M06-SX gives Pb3O4 (Pbam) (+1.5% biaxial strain in the (100) plane, other dimensions held) a computed E_gap of 2.1 eV. When unstrained Pb3O4 (red lead, P42/mbc) is measured, the band gap is 2.25 eV.